Calculated properties

pristine CoSi2(111) terminated by a complete Si–Co–Si triple layer, surface Co atom (bonded to 7 Si, and to B of the adsorbate; 0.4 Å below the adsorbate-free surface's top heavy atom) beside reacted BF3 (split into BF2 (on Co) and F (on Si)), 0.91 nm⁻² coverage
functional: r2SCAN ΔSCF on r2SCAN+rVV10 geometries
remark: its lab check passed, but had no case like this; other products may be lower
core-level Co 2p3/2 binding-energy shift (relative to the substrate's own line): 0.05 eV
initial-state part of the Co 2p3/2 shift (relative to the substrate's own line): 0.18 eV
final-state (screening) part of the Co 2p3/2 shift (relative to the substrate's own line): -0.13 eV

clean Co(0001), surface Co atom (bonded to 9 Co, and to N of the adsorbate; 0.2 Å above the adsorbate-free surface's top heavy atom) beside the adsorbed product of the step aniline → NHPh* + H* (aniline dissociates at a bond to H), 1.19 nm⁻² coverage
functional: RPBE ΔSCF on r2SCAN+rVV10 geometries
remark: its lab check passed, but had no case like this; the product may have lower forms; about the mean of a spin-split line
core-level Co 2p3/2 binding-energy shift (relative to the substrate's own line): -0.08 eV